Simulation summary

Si-substituted Σ5 (210)[001] STGB (Al site) of CsCl-type NiAl, number of solute atoms per unit GB area = 2.73 nm⁻²
functional: PBEsol + Landauer transport
remark: the same calculation in r2SCAN missed its lab check on pure metals' clean boundaries; may not be converged
excess specific resistance relative to the clean boundary: 0.055 fΩ m²
AR: 0.838 fΩ m²
R̄: 46.2 %
Landauer conductance per unit area: 0.5510 ×10¹⁵ S/m²

Ag segregated to the Σ3 (111)[1-10] symmetric tilt GB in body-centred cubic W, W-site substitution, solute areal density 2.87 nm⁻²
functional: PBEsol+SOC + Landauer transport
remark: the same calculation in r2SCAN missed its lab check on pure metals' clean boundaries; the functionals differ widely on the added resistance; may not be converged
excess specific resistance relative to the clean boundary: 0.33 fΩ m²
AR: 1.77 fΩ m²
R̄: 58.4 %
Landauer conductance per unit area: 0.3292 ×10¹⁵ S/m²

symmetric Σ7 (321)[-111] tilt grain boundary in RuAl (CsCl structure) decorated with P on Ru sites, number of solute atoms per unit GB area = 3.0 nm⁻²
functional: LAK + Landauer transport
remark: the same calculation in r2SCAN missed its lab check on pure metals' clean boundaries; the solute changed the boundary's structure; may not be converged
excess specific resistance relative to the clean boundary: 0.5 fΩ m²
AR: 1.68 fΩ m²
R̄: 69.6 %
Landauer conductance per unit area: 0.4147 ×10¹⁵ S/m²

fcc Rh Σ3(111)[1-10] symmetric tilt GB (coherent twin) with W solute, Rh-site substitution, solute areal density 3.2 nm⁻²
functional: LAK + Landauer transport
remark: the same calculation in r2SCAN missed its lab check on pure metals' clean boundaries; may not be converged
excess specific resistance relative to the clean boundary: 0.152 fΩ m²
AR: 0.220 fΩ m²
R̄: 32.9 %
Landauer conductance per unit area: 1.499 ×10¹⁵ S/m²

silver at a Σ3 (110) twist grain boundary in body-centered cubic molybdenum, Mo-site substitution, solute areal density 4.75 nm⁻²
functional: PBEsol + Landauer transport
remark: the same calculation in r2SCAN missed its lab check on pure metals' clean boundaries; may not be converged
excess specific resistance relative to the clean boundary: 0.253 fΩ m²
AR: 0.994 fΩ m²
R̄: 54.4 %
Landauer conductance per unit area: 0.5467 ×10¹⁵ S/m²

Ta-decorated Σ5(001) twist GB in fcc-Ir, Ir-site substitution, solute areal density 1.35 nm⁻²
functional: PBEsol + Landauer transport
remark: the same calculation in r2SCAN missed its lab check on pure metals' clean boundaries; may not be converged
excess specific resistance relative to the clean boundary: 0.070 fΩ m²
AR: 0.671 fΩ m²
R̄: 57.8 %
Landauer conductance per unit area: 0.8617 ×10¹⁵ S/m²

fcc Cu Σ11 (332)[1-10] symmetric tilt GB with Ti at the boundary, Cu-site substitution, solute areal density 3.34 nm⁻²
functional: r2SCAN + Landauer transport
remark: this method missed its lab check on pure metals' clean boundaries; may not be converged
excess specific resistance relative to the clean boundary: 0.231 fΩ m²
AR: 0.413 fΩ m²
R̄: 31.7 %
Landauer conductance per unit area: 0.7667 ×10¹⁵ S/m²

interstitial N at the Σ5 (310)[001] symmetric tilt grain boundary in θ-CuAl2, number of solute atoms per unit GB area = 1.1 nm⁻²
functional: PBEsol + Landauer transport
remark: the same calculation in r2SCAN missed its lab check on pure metals' clean boundaries; may include another fault beside the boundary; may not be converged
excess specific resistance relative to the clean boundary: 0.202 fΩ m²
AR: 0.650 fΩ m²
R̄: 38.3 %
Landauer conductance per unit area: 0.5901 ×10¹⁵ S/m²